Simulation summary

OsP4Si2 (space group Pc, #7) / an optimally tuned hybrid (PBE-based, with a spin-orbit correction) / theoretical excess of the least direct gap over the band gap, by the optimally tuned hybrid: 0.33 eV
AsCs2CuSe4 (space group I-4, #82) / an optimally tuned hybrid (PBE-based, with a spin-orbit correction) / theoretical excess of the least direct gap over the band gap, by the optimally tuned hybrid: 0.01 eV